crystal	functional	energy relative to the initial configuration [eV]
Si: silicon with 2 Si added, in charge state +2, structure 534862	PBEsol	-0.54